First-principles data

formula & space group & system & method & remark & calculated band gap [eV] \\
\hline
mercury indium oxide (HgInO$_2$) & R$\bar{3}$m, rhombohedral & - & r2SCAN & - & 0.00 \\
CsICl$_2$ & R$\bar{3}$m, rhombohedral & - & WC & - & 2.18 \\
HgZnSiS$_4$ & I$\bar{4}$, tetragonal & - & HSE06 & - & 2.80 \\
Nb$_2$PtS$_2$Se$_4$ & P3m1, trigonal & - & r2SCAN+rVV10 & - & 0.00 \\
LaTaO4 & P-4m2 & - & GW (G0W0@PBE) & - & 3.26 \\
ScAl$_3$B$_2$N$_6$ & P3m1, trigonal & - & PBE & - & 2.56 \\
HgGeSe$_2$ & Pmn2$_1$, orthorhombic & - & GW (G0W0@PBE) & doubtful & 0.82 \\
zirconium sulfide (ZrS$_2$) & - & sheet & HSE06@PBE & - & 2.05 \\
ScAlN2 & P3m1 & - & GW (G0W0@PBE) & - & 4.13 \\
VZrS$_2$Se$_2$ & P$\bar{3}$m1, trigonal & +3% biaxial strain in the (0001) plane, other dimensions held & PBE+D3(BJ) & - & 0.00 \\
ordered AlP$_{0.6}$As$_{0.4}$ & I$\bar{4}$m2, tetragonal & - & rVV10 & - & 1.48 \\
rhombohedral KNbO$_3$ & R3m, rhombohedral & at 2 GPa & GW (G0W0@PBE) & - & 3.27 \\